DFT results

Q: What does LAK on r²SCAN geometries give for an O vacancy holding one H (charge 0; as H on metal; the missing O was bonded to 4 In; nearest metals In at 2.0 Å, In at 2.3 Å, In at 2.4 Å, Ga at 3.4 Å and Ga at 3.6 Å) in amorphous In-Ga oxide (In:Ga = 1:2) (remark: not checked against measurements; a learned potential made the glass; it may ionize in a larger cell; this form is never the stable one in HSE06)?
A: The standard deviation of the whole ESR pattern from In, Ga and H hyperfine splittings is 334.4 mT, the standard deviation of the whole ESR pattern from In, Ga and H hyperfine splittings (without the nucleus that adds most) is 62.5 mT and the participation ratio of the spin (as a share of a cell of about 180 atoms) is 0.132.

Task: estimate the r²SCAN result for an O vacancy (charge +1) in amorphous indium gallium zinc oxide with an atomic ratio of In:Ga:Zn = 2:3:1 (remark: not checked against measurements; a learned potential made the glass; such forms are almost never the stable ones; some sites may ionize in a larger cell; some sites aren't minima in HSE06).
Answer: standard deviation of the whole ESR pattern from In, Ga and H hyperfine splittings (mean over 28 sites) 217.7 mT, standard deviation of the whole ESR pattern from In, Ga and H hyperfine splittings (lowest of 28 sites) 11.5 mT, standard deviation of the whole ESR pattern from In, Ga and H hyperfine splittings (highest of 28 sites) 684.0 mT and scatter (1σ) of the standard deviation of the whole ESR pattern from In, Ga and H hyperfine splittings (over 28 sites) 195.7 mT

Task: estimate the r²SCAN result for an O vacancy with one H 3.3 Å away (charge 0; as H on metal; the missing O was bonded to 4 Zn; the metals nearest to the vacant site are In at 1.8 Å, Zn at 2.0 Å, Zn at 2.1 Å, In at 2.5 Å and Zn at 3.4 Å) in amorphous In-Zn-O with In:Zn = 1:5 (remark: not checked against measurements; a learned potential made the glass; it may ionize in a larger cell; this form is never the stable one in HSE06).
Answer: standard deviation of the whole ESR pattern from In, Ga and H hyperfine splittings 105.8 mT, standard deviation of the whole ESR pattern from In, Ga and H hyperfine splittings (without the nucleus that adds most) 8.0 mT and participation ratio of the spin (as a share of a cell of about 150 atoms) 0.079

Q: What does LAK on r²SCAN geometries give for an O vacancy with one H 2.5 Å away (charge 0; as H on metal; the missing O was bonded to 2 In and 2 Zn; the metals nearest to the vacant site are In at 2.3 Å, Zn at 2.4 Å, Zn at 2.4 Å, In at 2.8 Å and Zn at 2.9 Å) in amorphous InGaZnO4 (remark: not checked against measurements; a learned potential made the glass; it may ionize in a larger cell; this form is never the stable one in HSE06)?
A: The standard deviation of the whole ESR pattern from In, Ga and H hyperfine splittings is 560.3 mT, the standard deviation of the whole ESR pattern from In, Ga and H hyperfine splittings (without the nucleus that adds most) is 42.2 mT and the participation ratio of the spin (as a share of a cell of about 170 atoms) is 0.052.